ordered Cd0.25Zn0.75S (space group I-42m, tetragonal); r2SCAN+rVV10; magnetic moment per atom 0.00 μ_B/atom
Li12BiNb3O16 (space group R3m, rhombohedral); r2SCAN; magnetic moment per atom 0.00 μ_B/atom
ordered LiMg0.5Zn0.5Sb (space group P-4m2, tetragonal); r2SCAN+rVV10; magnetic moment per atom 0.00 μ_B/atom
Os3IrGaSi3 (space group R3, rhombohedral); r2SCAN+rVV10; magnetic moment per atom 0.00 μ_B/atom
AlGeS (space group R-3m, rhombohedral); HSE06; magnetic moment per atom 0.00 μ_B/atom
Zr3O (space group P6322); r2SCAN; magnetic moment per atom 0.00 μ_B/atom
NaLiMgSiTe4 (space group Pc, monoclinic); r2SCAN+rVV10; magnetic moment per atom 0.00 μ_B/atom
Li5AlSiSe2 (space group P-3m1); r2SCAN; magnetic moment per atom 0.00 μ_B/atom
CrV2MoN5 (space group P63mc, hexagonal); r2SCAN; magnetic moment per atom 0.00 μ_B/atom
K3Au3Br8 (space group C2/c); r2SCAN+rVV10; magnetic moment per atom 0.00 μ_B/atom
Co2RhPt (space group P4/mmm, tetragonal); r2SCAN; magnetic moment per atom 1.36 μ_B/atom
NbMo3B5 (space group Cmcm, orthorhombic); r2SCAN; magnetic moment per atom 0.00 μ_B/atom
PdTi2O6 (space group P42/mnm, tetragonal); r2SCAN; magnetic moment per atom 0.00 μ_B/atom
V4AlSi2As5 (space group Cmm2, orthorhombic); r2SCAN; magnetic moment per atom 0.00 μ_B/atom
Sc2TeS2 (space group Fdd2, orthorhombic); r2SCAN; magnetic moment per atom 0.00 μ_B/atom
Tm2Te2Se (space group R-3m); r2SCAN (remark: 4f moments left out); magnetic moment per atom 0.00 μ_B/atom